Calculated properties

Rh₄ZnB₃ in #47
functional: r²SCAN
rms electron velocity at the Fermi level: 6.01 10⁵ m/s